When LiBaCeS3 [Cmcm] is calculated with r2SCAN+rVV10, the volume is 25.1 Å³/atom.
We ran DFT (r2SCAN) on Ca2AuZn4Si3 [P-4m2] and found that its electrons per atom (filled shells, Au 5d) is 9.7, its band centre from the Fermi level (filled shells, Au 5d) is -5.07 eV, its electrons per atom (filled shells, Zn 3d) is 10, its band centre from the Fermi level (filled shells, Zn 3d) is -7.82 eV, its electrons per atom (filled shells, Si 3p) is 4.0 and its band centre from the Fermi level (filled shells, Si 3p) is -3.06 eV.